Simulation summary

With r2SCAN, we obtain for the (10-12) surface of LaYPd2As2 (space group P-3m1) (ending in As over Pd) an outward displacement of the outermost As atoms relative to the slab centre of -0.07 Å.
Calculations on V_O-mediated F_O diffusion in monoclinic hafnia (space group P2₁/c, No. 14) (3+ charge state) with r2SCAN (remark: The guest and the vacancy have formal charges of one sign, so they may repel, and be kept together only by the definition) yield a (1 0 0) in-plane migration barrier of 1.40 eV, a highest TS energy among impurity hops of 0.83 eV and an upper bound on the 3D migration barrier of 1.94 eV.
Calculations on the (010) Ge₃Ir₂Y₃ surface (space group Cmcm, No. 63) (top layer 2 Y, then 2 Ge) with r2SCAN yield an outward displacement of the outermost Y atoms relative to the slab centre of -0.15 Å.
Calculations on a random alloy of Al0.75Ti0.25N (space group P63mc) with r2SCAN yield an E_f of -1.5 eV/atom.